Calculated properties

Within rVV10, RuLi₂Br₆ [R-3, #148] is found to have a volume of 24.7 Å³/atom.
AuSrP [P-6m2, #187] was studied in PET-OMAD-S (machine-learned potential), where its formation energy equals -0.92 eV/atom.